| crystal | system | functional | remark | σ_peak (O K-edge absorption, 1st of 3 peaks) [Mb] | O K-edge XAS intensity at the top of peak 2 of 3 (as a cross section) [Mb] | σ_abs at the 3rd of 3 O K-edge peaks [Mb] |
|---|---|---|---|---|---|---|
| amorphous InGaZnO₄ with a low mass density of 5.53 g cm⁻³ | O atom (neighbours Ga at 1.84 Å (which has 4 O), In at 2.10 Å (4 O), In at 2.14 Å (4 O); 3.48 Å from the defect) at an O vacancy (charge 0; the missing O was bonded to 3 In and 1 Zn; nearest metals In at 1.7 Å, Zn at 2.0 Å, In at 2.5 Å, In at 2.9 Å and In at 2.9 Å), broadened by 1 eV, energy scale aligned to the experimental peak of ZnO | r2SCAN with a full core hole | not checked against measurements; a learned potential made the glass | 0.94 | 0.90 | 0.57 |